DFT results

Within BEEF-vdW, Sr2RuCuZn6 (space group C2/m) is found to have a density of electronic states g(E) within roughly 0.2 eV on either side of the Fermi level of 0.471 states/eV per atom.
PdAl2 (space group Fm-3m) (-0.5% (110) biaxial strain) was studied in r2SCAN-L, where its density of electronic states g(E) within roughly 0.2 eV on either side of the Fermi level equals 0.390 states/eV per atom, its average electron speed at the Fermi level equals 10.47 10⁵ m/s, its E(ε) − E(0) equals 0.322 meV/atom and its mean biaxial stress (tension positive) equals -0.625 GPa.
Within WC, MoPd4 (space group I4/m) (+1% (001) biaxial strain) is found to have a density of electronic states g(E) within roughly 0.2 eV on either side of the Fermi level of 0.827 states/eV per atom.
ScAuSn (space group P-62m) was studied in BLYP, where its density of electronic states g(E) within roughly 0.2 eV on either side of the Fermi level equals 0.640 states/eV per atom.